DFT results

With r2SCAN+U, we obtain for Sr7Cu24PtO32 (Cmm2) a net magnetization of 0.00 Bohr magnetons per atom.

Calculations on K3PtO4 (I4/mmm) with r2SCAN meta-GGA yield a G-modulus of 21 GPa and a Young modulus of 54 GPa.

With LDA against the same mixture relaxed again, we obtain for MgNi3Sb3ZnZr (Cm, No. 8) (compare: mixture) an energy above the competing phase assemblage in the local-density approximation of 39 meV atom⁻¹.

With HSE06 with spin-orbit coupling where it matters, at 300 K, we obtain for BaGeSiO5 (P21/m) (carriers: electrons) an electron density-of-states effective mass (HSE06) of 0.51 m_0.

Calculations on Ru3SeS5 (Pmn21) with HSE06 hybrid DFT yield a theoretical Eg^dir of 2.00 eV and a theoretical E_gap with SO coupling of 1.60 eV.

Calculations on alpha-SeSn with r2SCAN+rVV10 yield a net magnetization of 0.00 Bohr magnetons per atom.

With r2SCAN meta-GGA, we obtain for LiMg2Al2PTe4 (C2) a G-modulus of 19 GPa and a Young modulus of 48 GPa.

With r2SCAN meta-GGA, we obtain for the (0001) face of C2In2Ta3 (P63/mmc, No. 194) a specific surface energy of 0.96 J/m^2.

With HSE06 hybrid DFT, we obtain for SiS2 (Ibam) a theoretical E_gap of 4.26 eV.

Calculations on the (10-1) face of Cu8P12Ti7W (Pm, No. 6) with r2SCAN meta-GGA yield a specific surface energy of 1.19 J/m^2.

Calculations on C2NRe4 (P63/mmc, No. 194) (nonmagnetic calculation) with r2SCAN meta-GGA yield an E_f of 0.17 eV per atom.

Calculations on Ru3Ir2ZnSi4 (C2/m) with r2SCAN meta-GGA yield a density ρ of 11.32 g/cm3, an energy relative to competing phases of 78 meV atom⁻¹, a cohesion energy of 5.85 eV per atom and a D(EF) of 0.16 per eV per atom.